Simulation summary

According to EAM (force field), Co2CuAl4 (space group I4/mmm) has an elastic constant C44 of 45.17 GPa, a Poisson's ratio (Hill average) of 0.344, a longitudinal speed of sound in a polycrystal of 5.284 km/s, a transverse speed of sound in a polycrystal of 2.578 km/s and an elastic Debye temperature of 355.7 K.

At the PET-OMat-S (machine-learned potential) level, TaAu (space group P4/mmm) shows an elastic constant C44 of 119.7 GPa, a Poisson's ratio (Hill average) of 0.335, a longitudinal speed of sound in a polycrystal of 4.014 km/s, a transverse speed of sound in a polycrystal of 2.001 km/s and an elastic Debye temperature of 257.1 K.